DFT results

When alpha-ThSi2-type lanthanum disilicide (I4_1/amd, tetragonal) is calculated with r2SCAN, the lowest zone-center optical phonon frequency (negative if imaginary) is 106.5 cm-1.
We ran r2SCAN+D3(BJ) on C8H8Br4 (P21/c) (at 0.5 GPa) and found that its lowest zone-center optical phonon frequency (negative if imaginary) is 32.99 cm-1.